Relaxed structures from a DFT study of cleavage through a sheet of Si on Ir sites in the (111) plane of Ir (Fm-3m); 3.91 Si per nm² or 1 per 4 primitive cells of the plane, neutral cell, cut between atomic planes 2.22 Å apart

They can include metastable forms, forms that only their symmetry keeps from distorting, and reference structures, such as a clean host or a free molecule. Many lattices were held, and may come from another functional. Learned potentials proposed many of the starting structures, and made any amorphous part.

A slab (27 Ir and 1 Si atoms), relaxed in r2SCAN with the first 4 atoms held:
28
Lattice="5.4355 0 0 2.7177 4.7073 0 0 0 25.8" pbc="T T F"
Ir 1.359 0.784 12.907
Ir 4.077 0.784 12.907
Ir 2.718 3.138 12.907
Ir 5.436 3.138 12.907
Ir 1.359 0.784 6.3
Ir 4.075 0.784 6.301
Ir 2.719 3.139 6.301
Ir 5.437 3.136 6.301
Ir 2.719 1.57 8.462
Ir 5.434 1.569 8.462
Ir 4.077 3.921 8.462
Ir 6.795 3.922 8.467
Ir 2.718 0 10.673
Ir 1.359 2.353 10.673
Ir 4.077 2.353 10.68
Ir 2.718 4.707 10.673
Ir 2.718 1.567 15.136
Ir 5.437 1.569 15.136
Ir 4.076 3.923 15.136
Ir 6.795 3.922 15.099
Ir 2.72 0.017 17.344
Ir 6.779 2.347 17.344
Ir 2.732 4.697 17.344
Ir 4.077 2.353 17.369
Si 1.359 0.784 19.526
Ir 4.294 0.796 19.523
Ir 2.619 2.944 19.523
Ir 5.317 3.32 19.523

A periodic cell of the crystal with a sheet of the guest (Ir27Si), relaxed in r2SCAN:
{"group": "R-3m", "cell": {"a": 5.435, "c": 46.539}, "sites": [["Ir", "6c", 0, 0, 0.1429], ["Ir", "6c", 0, 0, 0.2859], ["Ir", "6c", 0, 0, 0.4286], ["Ir", "9e", 0, 0.5, 0], ["Ir", "18h", 0.0004, 0.5002, 0.5716], ["Ir", "18h", 0.0005, 0.5003, 0.1427], ["Ir", "18h", 0.001, 0.5005, 0.7137], ["Si", "3a", 0, 0, 0]]}
